Calculated properties

1. decomposition of surface-bound SiH3Cl to surface-bound SiH3 and Cl on Si-terminated CoSi2(111) bearing an Cl precoverage of 9.9 per nm², 1.12 nm² cell: optB88-vdW//rev-vdW-DF2 (remark: the same calculation in rev-vdW-DF2 missed its lab check on clean surfaces' barriers; the surface itself rearranges; the layer has a lower arrangement that the search missed; the saddle has no imaginary mode on a rigid slab; the layer rearranges into a higher form than its reference, and a lower one may exist; may include a further rebuilding of the surface; DFT didn't follow the whole path) activation barrier from the adsorbed reactant 4.02 eV
2. SiH4 adsorbate on Co/Si-terminated CoSi(100) with a preadsorbed iPr-dad density of 0.6 nm⁻², 1.56 nm² cell, iPr-dad: 1,4-diisopropyl-1,4-diazabutadiene: RPBE//rev-vdW-DF2 (remark: the same calculation in rev-vdW-DF2 missed its lab check on clean surfaces; an adsorbed state may be short-lived) adsorption energy (negative if bound) -0.59 eV
3. V_O–F complex near the a-HfO2/a-SiO2 interface, 2.7 Å into the amorphous HfO2 from interface 1: HSE06 hybrid DFT (remark: one site in one model; this method missed its lab check) isotropic Hf-177 hyperfine coupling of the atom with the most spin (charge state 0) -3.1 MHz
4. α-quartz SiO2(0001) carrying 9.7 F/nm², where 4.2 O/nm² were each replaced by 2 F, removal of one surface atom as SiF4(g), 1.44 nm² cell: HSE06//r2SCAN+rVV10 (remark: not checked against measurements; an upper bound) removal energy (at the easiest site found, with any ligands taken from the surface) 1.07 eV